{"formula": "amorphous Si36N22C28H54 (SiCN:H, [H] = 39 at.%)", "case": "reaction Si-H + H2 → Si-H + H2 of one molecule with one Si-H bond, at one 1.48 Å bond picked as typical, with the attacked Si bonded to 1 H, 1 N and 2 C, and the leaving H to 1 Si, with the molecule beside it, before it reacts", "xc": "r2SCAN+rVV10", "remark": "the glass is a bond-switching model", "d(Si–H) between the attacked and leaving atoms [Å]": 1.48, "Si···H separation of the attacked centre and the guest molecule's attacking atom [Å]": 4.90, "distance d(H–H) between the molecule's attacking atom and the atom being transferred [Å]": 0.75, "H(leaving)–H(transferred) distance [Å]": 4.93}
{"formula": "hydrogenated amorphous silicon nitride (SiN:H) with 20% H (modelled as Si44N62H26)", "case": "reaction Si-H + H2 → Si-H + H2 of one molecule with one Si-H bond, at one 1.48 Å bond picked as typical, with the attacked Si bonded to 1 H and 3 N, and the leaving H to 1 Si, with the molecule beside it, before it reacts", "xc": "r2SCAN+rVV10", "remark": "the glass is a bond-switching model", "d(Si–H) between the attacked and leaving atoms [Å]": 1.48, "Si···H separation of the attacked centre and the guest molecule's attacking atom [Å]": 4.54, "distance d(H–H) between the molecule's attacking atom and the atom being transferred [Å]": 0.75, "H(leaving)–H(transferred) distance [Å]": 3.17}
{"formula": "amorphous Si40C44H60 (SiC:H, [H] = 42 at.%)", "case": "reaction Si-H + HCl → Si-Cl + H2 of one molecule with one Si-H bond, at one 1.48 Å bond picked as typical, with the attacked Si bonded to H at 1.48, C at 1.85, C at 1.87 and C at 1.89 Å, and the leaving H to 1 Si, with the molecule beside it, before it reacts", "xc": "r2SCAN+rVV10", "remark": "the glass is a bond-switching model", "d(Si–H) between the attacked and leaving atoms [Å]": 1.48, "Si···Cl separation of the attacked centre and the guest molecule's Cl [Å]": 5.56, "internuclear distance r from the transferred H to the Cl of the attacking molecule [Å]": 1.32, "H(leaving)–H(transferred) distance [Å]": 3.98}